Calculated properties

1. Pb4CdS5 (Immm), neutral Pb-on-S antisite (site 1 of 3), 30-atom cell, from the pure elements: HSE06 hybrid DFT (remark: doubtful: it includes the strain energy of another functional's geometry) defect formation enthalpy ΔH<sub>f</sub> 3.73 eV
2. HfSeTe (#12), neutral native hafnium interstitial, 36-atom supercell, elemental reference states: r2SCAN meta-GGA (remark: doubtful: it includes the strain energy of another functional's geometry) defect formation enthalpy ΔH<sub>f</sub> -0.29 eV
3. HfCo<sub>2</sub>P<sub>2</sub> (#164), neutral vacancy on the cobalt sublattice, 30-atom supercell, elemental reference states: HSE06 hybrid DFT (remark: doubtful: it includes the strain energy of another functional's geometry) defect formation enthalpy ΔH<sub>f</sub> 0.81 eV
4. Y<sub>4</sub>PtAl<sub>3</sub> (#25), neutral vacancy on the aluminum sublattice (site 1 of 3), 32-atom supercell, elemental reference states: SevenNet-0 (machine-learned potential) defect formation enthalpy ΔH<sub>f</sub> 0.97 eV